DFT results

[HSE12] LiCa2NSe (P4/mmm, tetragonal), neutral point defect Li_Ca, 40-site supercell: theoretical highest occupied to lowest unoccupied eigenvalue gap = 0.000 eV
[r2SCAN] La3CdAlS7 (P63), neutral Cd-on-La antisite, 24-atom cell, from the pure elements: E_form = 6.66 eV
[PBEsol] Gd3AlO (C222), Co substituting for Al, 1 in 6: mean density of states in a window of roughly ±0.4 eV centred on EF = 0.956 states/eV per atom, spin polarisation of the electronic states near the Fermi level = -1.79 %, net spin magnetization integrated over the cell = 0.940 Bohr magnetons, largest on-site spin moment = 6.926 Bohr magnetons
[r2SCAN] Y2CoNi4Ge3 (P-4m2, tetragonal): unit-cell parameter a = 3.988 angstrom, lattice constant c = 9.729 angstrom
[LDA] CdSn6ZnO8 (Pm), neutral O vacancy (site 6 of 8), 32-atom cell: mean density of states in a window of roughly ±0.4 eV centred on EF = 0.128 states/eV per atom
[HSE06] ordered PdSe0.5S1.5 (Pc, monoclinic), ultrathin sheet, 3L: theoretical smallest valence-to-conduction band gap at the same k-point = 1.744 eV
[optB88-vdW] CuCrO4 (Cmcm): mean density of states in a window of roughly ±0.4 eV centred on EF = 0.454 states/eV per atom, spin polarisation of the electronic states near the Fermi level = -37.02 %, largest on-site spin moment = 0.509 Bohr magnetons
[LDA] Ti4CoBi2 (I4/mcm, tetragonal) (remark: doubtful: it includes the strain energy of another functional's geometry): formation energy per atom = -0.38 eV atom⁻¹
[r2SCAN] Mn5Si3-type Zr5Si3 (P6_3/mcm, hexagonal), point defect Ca_Zr (15-fold site), 1 out of 20: unit-cell parameter a = 8.011 angstrom, lattice constant c = 5.618 angstrom, average distance from the dopant site to its 15 nearest neighbors = 3.297 angstrom, ΔV/V (per-atom volumes) = 1.329 %
[HSE06] TiW2 (101) surface (I4/mmm, tetragonal), 11.9 Å thick film: theoretical bandgap = 0.00 eV
[WC] BaSrIn, (110) slab, t ≈ 14 Å, outermost Ba atoms replaced with La: electron work function = 2.25 eV
[MS0] TaW2Mo (P4mm), neutral Ta-on-W antisite (8-fold site), 32-atom cell, from the pure elements (remark: doubtful: it includes the strain energy of another functional's geometry): E_form = -0.27 eV